niobium nitride in P$\bar{6}$m2, V_N–O complex, 6 Nb and 2 N around the oxygen atom
functional: PBEsol on rescaled r²SCAN geometries
remark: not checked against measurements
E$_b$ of interstitial O to the vacancy (no ZPE, E$_b$ > 0 for attraction): 6.13 eV
trapping energy of interstitial oxygen at the vacancy (positive if trapping is favourable, including r2SCAN zero-point energy): 6.17 eV